r2SCAN+rVV10 predicts that AgGe3Te4 (space group Pm) has a magnetic moment per atom of 0.00 μB per atom.